[TASK] O vacancy in the vicinity of the a-SiO2/a-ZrO2 interface, d_int = 1.2 Å (in a-ZrO2, from interface #1) (remark: one site in one model; the glass itself may hold the carrier; the defect moves or rebonds away from this site; a lower structure may be missing; the same calculation in HSE06 missed its lab check): defect level (+2/0) above E_V of a-ZrO2 = 4.07 eV